formula, system, theory, remark, distance from the attacked Mg to the leaving O [Å], distance from the attacked Mg to the molecule's N [Å], distance from the molecule's N to the transferred H [Å], distance from the leaving O to the transferred H [Å]
amorphous MgSiO3, "reaction Mg-O + NH3 → Mg-NH2 + H-O of one molecule with one Mg-O bond, at one 1.96 Å bond picked as typical, with the attacked Mg bonded to 4 O, and the leaving O to 1 Si and 3 Mg at angles of 90°, 95° and 156° to the bond, with the molecule beside it, before it reacts", r²SCAN+rVV10, a learned potential made the glass; other bonds change too, 2.00, 2.44, 1.03, 1.60